Calculated properties

amorphous InGaZnO4 quenched at 3 K/ps, In atom (bonded to 6 O at 2.10 to 2.25 Å), quenched, defect-free, sample ID 3 | r²SCAN with semicore states (remark: such values missed their lab check, which had only other elements; a learned potential made the glass) | ¹¹⁵In quadrupolar coupling constant C_Q: -213 MHz
freestanding (111)-oriented ZrO2 thin film 5 cation layers thick, cut from the ferroelectric orthorhombic Pca2_1 phase, polar c axis, -3% in-plane biaxial strain, 1 OH⁻ on the P+ face and 1 H⁺ on the P− face per 43 Å² | r²SCAN on r²SCAN+rVV10 geometries (remark: not checked against measurements; rough, as the bare film leaves this phase) | ΔE_rxn per pair of charges added to the faces (clean-slab reference, H2O consumed, exothermic if negative): -1.125 eV
gas-phase dissociative electron attachment e⁻ + SiMe3(nBu) → SiMe3⁻ + nBu | B2GP-PLYP-D3(BJ)//ωB97X-D3(BJ) (remark: not checked against measurements) | thermochemical reaction threshold ΔE(0 K): 2.97 eV
Al-doped m-HfO2 (P21/c), 6.25 cat% Al, with 1.56% compensating O vacancies, epitaxially strained to the (001) plane of the polar phase at +2% biaxial strain, in its own lowest-energy orientation, single Hf30Al2O63 SQS | PBEsol (remark: not checked against measurements) | mean static dielectric constant at fixed strain: 17.9 | ε_zz(0) at fixed strain, z along the film normal, long and twofold axes perpendicular to z: 20.2 | tr(ε_∞)/3: 4.82 | smallest principal static relative permittivity, strain-clamped: 15.2 | intermediate principal low-frequency dielectric constant at constant strain, ionic plus electronic: 18.1 | maximum principal value of the clamped static dielectric tensor (constant strain): 20.4
Ta-doped Σ13 (510)[001] symmetric tilt grain boundary of bcc Mo, boundary loaded with 1.32 solute atoms per nm² | RPBE (remark: the same calculation in r2SCAN missed its lab check) | most negative segregation energy among the sites, from the most stable site in bulk Mo (negative = attractive): -0.35 eV
amorphous HfO2 surface with an OH density of 6.7 nm⁻², reaction O-H* + TiCl4 → O-TiCl3* + HCl, supercell area 1.19 nm², p_gas = 10 Pa | transition-state theory on ωB97M-V//r²SCAN+rVV10 (remark: r2SCAN+rVV10 missed its lab check on sticking probabilities; one patch of a glass that a learned potential made) | log10 of the back-reaction rate constant in s⁻¹ at 250 °C: 6.3 | log10 of the reaction probability per impingement at T = 250 °C: 0.0
hexagonal NaZn4Sb3 (P63/mmc, No. 194), geometry optimized at the r²SCAN level | r2SCAN (remark: its Fermi surface is small, so slight doping could change this greatly; it has a gap, or nearly one, in some functional, so may be no metal) | ⟨v_F⟩: 4.42 ×10⁵ m/s
ZnO (hexagonal, P63mc) with 2.78% Nb occupancy on the Zn site (1.2×10²¹ cm⁻³), periodic array of neutral dopants, at the undoped r2SCAN lattice, site symmetry m, no spin-orbit coupling | r2SCAN (remark: the same calculation in HSE06 missed its lab check; another form is close in energy, and other methods may prefer it; dopant states pin the Fermi level, so the carrier count is an estimate) | Moss–Burstein shift from rigid-band filling of the pure host to the same electron concentration: 1.538 eV | optical mass m_opt of the unperturbed host bands filled to the same electron concentration: 0.503 m0 | bare plasma energy for the same number of electrons in the rigid bands of the undoped host: 2.05 eV
the first intermediate in the aqueous cleavage of the Si-Sn bond of Si(OH)3-SnH3 (a cluster model of SiGeSn) by HF, 3 further explicit waters, etchant at 1 mol/L, associative path; at this point: adduct | B3LYP-D4/C-PCM | Si–Sn_LG distance (LG: leaving group): 2.598 Å | length of the new Si-F bond: 1.756 Å | angle between the newly bound group and the leaving group at the reaction center: 87 degrees
BBB(ads) → B2(ads) + B(ads) on Al-terminated γ-TiAl(110) | harmonic transition-state theory on r²SCAN+rVV10//rev-vdW-DF2 (remark: the same calculation in rev-vdW-DF2 missed its lab check on barriers; the saddle has no imaginary mode on a rigid slab; the surface itself rearranges; the slab's lower magnetic state isn't used) | log10 of the forward rate constant in s⁻¹ at 200 °C: -2.3 | log10 of the forward rate constant in s⁻¹ at 300 °C: 0.4 | log10 of the forward rate constant in s⁻¹ at 400 °C: 2.3 | log10 k_b (s⁻¹ per site, unit coverages) at 300 °C: 8.0
α-cristobalite SiO2(101) with 4.9 single silanols per nm², reaction O-Sn(NMe2)3* + OH → O-Sn(NMe2)2(NMeCH2)* + H2O (hydrogen abstraction by a radical; following O-H* + Sn(NMe2)4 → O-Sn(NMe2)3* + HNMe2; the grafted Sn is bonded to one O of the surface), 1.63 nm² cell | r²SCAN+rVV10 | ΔZPE of the transition state relative to the separated reactants: -0.01 eV | zero-point correction to ΔE_rxn, from the separated reactants to the separated products: -0.04 eV
monoclinic Ga2O3, As_Ga center, neutral defect on the octahedrally coordinated Ga site | HSE06 | As-O bond length (2 nearest O atoms): 1.90 Å | radial force constant k_r between As and each of its 2 nearest O neighbours: 6.9 eV/Å² | distance between As and its 3rd closest O neighbor: 1.98 Å | As–O bond-stretching force constant k (3rd closest O atom): 2.7 eV/Å² | As–O distance (4th nearest O atom): 2.25 Å | bond-stretching force constant k between As and its 4th closest O atom: -0.6 eV/Å²
In2O3 (amorphous), O atom (neighbours In at 2.04 Å (which has 5 O), In at 2.07 Å (5 O), In at 2.16 Å (5 O); 2.89 Å from the defect) at an O vacancy (charge 0; the missing O was bonded to 4 In; nearest metals In at 1.6 Å, In at 2.1 Å, In at 2.1 Å and In at 2.7 Å), 1 eV broadening, energies calibrated against the measured ZnO peak | r²SCAN with half a core hole (remark: not checked against measurements; a learned potential made the glass; it may ionize in a larger cell) | oxygen K-edge photoabsorption cross section at peak 1 of 3: 1.10 Mb | O K-edge XANES peak height (absolute cross section, 2nd of 3 peaks): 0.80 Mb | O K-edge absorption cross section at the 3rd of 3 peaks: 0.47 Mb
gas-phase dissociative ionization e⁻ + n-C4F9 → 1-C4F8 + F⁺ + 2 e⁻, parent molecule: nonafluorobutyl radical | PBE0-D3(BJ)//ωB97X-D3(BJ) (remark: not checked against measurements) | thermochemical reaction threshold ΔE(0 K): 19.90 eV
SiC (P63mc), Hf on Si's site at the single Shockley stacking fault (3,1) on (0001), 4H polytype, Zhdanov numbers counted towards the Si face, charge 0, relative to its cubic site in the bulk | HSE06 on r²SCAN geometries (VASP) (remark: not checked against measurements) | site energy E_site in cubic (ABC) stacking at a distance of 0.9 Å from the central plane of the fault in the anion-face direction: 0.209 eV | relative energy of the site with local hexagonal stacking 1.6 Å from the fault midplane on the cation-face side: 0.193 eV | relative energy of the site with local hexagonal stacking 4.1 Å from the fault midplane on the cation-face side: -0.011 eV
Ru, O_i center, in the lowest-lying minimum on its diffusion path | RPBE (remark: the same calculation in PBEsol missed its lab check) | relaxation volume ΔV_rel: 11.6 Å^3
pair of neutral Y and Pb atoms in vacuum, lowest electronic state found, head-on collision, vs. center-of-mass energy | scalar-relativistic PBE0 (remark: not checked against measurements) | distance of closest approach r_0 at E = 300 eV: 0.990 Å | distance of closest approach r_0 at E = 1000 eV: 0.737 Å | distance of closest approach r_0 at E = 3000 eV: 0.535 Å
bare alpha-Al2O3 (0001), C atom (in C4H10Ga; bonded to 3 H and C; C-C 1.53 Å) of reacted GaEt3 (split into C4H10Ga (on Al and O) and C2H5 (on Al)), adsorbed at an areal density of 0.73/nm² | r²SCAN on r²SCAN+rVV10 geometries (remark: other products may be lower) | ground-state partial charge on C from Bader analysis: -0.12 e | Bader charge of C with the core hole (hole charge included): -1.18 e | increase in the adsorbate's Bader electron population with the core hole (an overestimate of the charge transfer): 0.15
reaction Nb(CH3)3Cl2(g) + 37/4 SiH2Cl2(g) → NbSi2(s) + 17/4 SiCl4(g) + 3 SiH3CH3(g) + 3 H2(g) + 7/2 HCl(g) | rev-vdW-DF2 (remark: this method missed its lab check, putting depositions too far uphill) | electronic reaction energy ΔE_r: -1.27 eV | Gibbs free energy of reaction at 200 °C and 1 bar partial pressure of each gas: -2.49 eV | Gibbs free energy of reaction at 300 °C and 1 bar partial pressure of each gas: -2.71 eV | Gibbs free energy of reaction at 400 °C and 1 bar partial pressure of each gas: -2.94 eV
the gas-phase protolysis WO2Cl2 + CH3OH → WO2(CH3O)Cl + HCl | ωB97M-V//ωB97X-D3(BJ) | Eckart transmission coefficient for the highest-energy transition state at 100 °C: 1.3 | Eckart transmission coefficient for the highest-energy transition state at 200 °C: 1.2 | Eckart transmission coefficient for the highest-energy transition state at 300 °C: 1.1 | Eckart transmission coefficient for the highest-energy transition state at 400 °C: 1.1
non-crystalline In-Zn oxide of metal composition In:Zn = 1:1, O atom (bonded to 4 In; 3.66 Å from the defect) at interstitial H (charge -1; as a hydroxyl; nearest metals Zn at 2.0 Å, In at 2.4 Å, In at 2.7 Å, In at 2.7 Å and In at 3.0 Å) | r2SCAN (remark: not checked against measurements; a learned potential made the glass; metals trap two of the electrons, and in HSE06 such forms are almost never as stable as charge +1; without the cell's charged background, about 0.2 eV higher per unit of positive charge; with the core hole its sign may differ) | initial-state O 1s core-level binding energy shift relative to the O average in the defect-free film: -0.61 eV | O 1s binding energy shift without final-state effects, relative to the same atom in the absence of the defect: 0.04 eV
GaN(10-10) slab with each top Ga terminated by a single NH2 and each top N by a single H | PBEsol ΔSCF on r²SCAN+rVV10 geometries (remark: its lab check passed, but had no case like this) | interior N 1s BE (depth ≈ 6 Å, vs. E_vac, one-point calibration to experiment): 401.23 eV
gas-phase dissociative ionization e⁻ + BCl3(SMe2) → BCl2(SMe2)⁺ + Cl + 2 e⁻ | r²SCAN-D4//ωB97X-D3(BJ) (remark: not checked against measurements) | thermochemical reaction threshold ΔE(0 K): 10.26 eV
dissociation of adsorbed C2H2 into adsorbed CHC and H on Ni/Si-terminated NiSi(010) (b < a < c setting) | rev-vdW-DF2 (remark: not checked against measurements) | surface reaction energy ΔE, each adsorbate in its own cell: 0.63 eV